Calculated properties

r2SCAN meta-GGA gives a neutral Ga vacancy (5-fold site) in Sr2MgGa3Sn4 (space group C222) (30-atom cell, from the pure elements) an E_form of 0.2 eV.
r2SCAN+rVV10 predicts that the monoclinic CrNa2F4 (010) surface (space group P21/c) (d_slab = 14.0 Å) has a specific surface energy of 0.6 J m-2.
vdW-DF3-opt2 predicts that the monoclinic CuRbTe3 (001) surface (space group C2/c) (d_slab = 15.4 Å) has an E_vac − EF of 4.9 eV.
SOGGA predicts that the monoclinic V3Ti5C2N2 (010) surface (space group Cm) (d_slab = 10.2 Å) (remark: doubtful: differences from other cells or methods may come from unequal k-meshes, smearings or other settings) has a maximum local spin moment of 1.313 Bohr magnetons.
DFT (PBEsol) predicts that monoclinic GaIn5P4As2 (space group Cm) (remark: doubtful: the gap is so narrow that the bands may be inverted) has a hole effective mass (harmonic mean over directions) of 0.067 m_e.
DFT (PBEsol) predicts that orthorhombic In6Pt2PrLaMg2 (space group Pmm2) has a mean Pr–neighbor distance (13 nearest neighbors) of 3.403 angstrom.
WC gives a neutral Na vacancy in a sheet of NaAlP2Se6 (40-atom cell, from the pure elements) (remark: doubtful: it includes the strain energy of another functional's geometry) an E_form of 3.3 eV.
AM05 predicts that the (100) surface of MgVGe (space group P4/nmm) (7.6 Å film) (remark: doubtful: it includes the strain energy of another functional's geometry) has a specific surface energy of 1.7 J m-2.
HSE06 hybrid DFT predicts that the orthorhombic TlCO2H (001) surface (space group Pnna) (d_slab = 11.7 Å) has a specific surface energy of 0.2 J m-2.
PBEsol0 predicts that tetragonal AlScY2N4 (space group I-4) has a calculated largest gap near EF of 3.989 eV and a calculated energy gap between occupied and unoccupied states of 3.989 eV.
DFT (PBEsol) predicts that the monoclinic Cd2Cs2OSe2 (010) surface (space group C2/m) (d_slab = 4.3 Å) has a specific surface energy of 0.3 J m-2.
DFT (PBEsol) predicts that the rhombohedral Ga4NiCo2Ir (11-20) surface (space group R-3m) (d_slab = 8.2 Å) has a magnetic moment per atom of 0.0 Bohr magnetons per atom.